Computed values

compound	space group	functional	result
AgBr6KMo	C2/c	r2SCAN+U+rVV10	principal component of the electric field gradient at the molybdenum site 2.29 ×10²¹ V/m²; asymmetry parameter η of the Mo EFG tensor 0.04; magnitude of the Mo quadrupole coupling constant 1.22 MHz; highest-frequency Mo NQR line 0.365 MHz
C24H22CuN4O4	P-1	r2SCAN+rVV10	principal component of the electric field gradient at the copper site -6.89 ×10²¹ V/m²; asymmetry parameter η of the Cu EFG tensor 0.46; magnitude of the Cu quadrupole coupling constant 36.6 MHz; highest-frequency Cu NQR line 19.0 MHz
CaNiZn11	C2/m	DFT (r2SCAN)	principal component of the electric field gradient at the calcium site -0.93 ×10²¹ V/m²; asymmetry parameter η of the Ca EFG tensor 0.30; magnitude of the Ca quadrupole coupling constant 0.922 MHz; highest-frequency Ca NQR line 0.196 MHz
HfTiZn3	Cmcm	DFT (r2SCAN)	principal component of the electric field gradient at the hafnium site -30.7 ×10²¹ V/m²; asymmetry parameter η of the Hf EFG tensor 0.17; magnitude of the Hf quadrupole coupling constant 2498 MHz; highest-frequency Hf NQR line 534 MHz; principal component of the electric field gradient at the titanium site -2.21 ×10²¹ V/m²; asymmetry parameter η of the Ti EFG tensor 0.58